DFT results

According to AM05, TiW3Al2C2 in P-3m1 (P-3m1 order with 0% unlike pairs) has a DOS near EF (about ±0.4 eV) of 0.491 states/eV per atom.

According to PBE+D3(BJ), trigonal S3Se3Sn4Te2 in No. 156 has a DOS near EF (about ±0.4 eV) of 0.459 states/eV per atom.

At the PBE level, Chevrel-phase LiMo6Se8 (-1.5% biaxial strain in the (0001) plane) shows a DOS near EF (about ±0.4 eV) of 0.526 states/eV per atom.

At the SCAN level, monoclinic CMoNTi in No. 8 (-3.6% biaxial strain in the (001) plane) shows a DOS near EF (about ±0.4 eV) of 0.323 states/eV per atom.

According to PBE, tetragonal trimolybdenum phosphide (Mo3P) in No. 121 (-0.5% biaxial strain in the (001) plane) has a DOS near EF (about ±0.4 eV) of 0.707 states/eV per atom, an E(ε) − E(0) of 1.058 meV atom⁻¹ and a half-trace of the in-plane stress tensor (compression negative) of -2.152 GPa.

According to revTPSS, tetragonal CoFe2Pt in No. 99 has a DOS near EF (about ±0.4 eV) of 0.725 states/eV per atom, a spin polarisation in the vicinity of the Fermi level of -49.23 % and a highest spin magnetic moment among all atomic sites of 2.970 μB.

At the optB88-vdW level, InB3N4 in C2/m shows a DOS near EF (about ±0.4 eV) of 0.108 states/eV per atom.

According to vdW-DF-cx, monoclinic MoSe8TiZr2 in No. 10 (remark: doubtful: the average over energy may be far from the value at the Fermi level itself, and can even change the other way) has a DOS near EF (about ±0.4 eV) of 0.459 states/eV per atom.

According to PBEsol, CoZnO2 in Cm (-3% biaxial strain in the (001) plane, other dimensions held) (remark: doubtful) has a DOS near EF (about ±0.4 eV) of 0.501 states/eV per atom and an E(ε) − E(0) of 16.97 meV atom⁻¹.

According to BLYP, monoclinic C2Rh6ScSe2 in No. 6 has a DOS near EF (about ±0.4 eV) of 0.717 states/eV per atom.

At the r2SCAN level, monoclinic C6MoTa5 in No. 12 shows a DOS near EF (about ±0.4 eV) of 0.333 states/eV per atom.

At the PBEsol level, trigonal CoCu in No. 164 shows a DOS near EF (about ±0.4 eV) of 0.680 states/eV per atom and a highest spin magnetic moment among all atomic sites of 1.637 μB.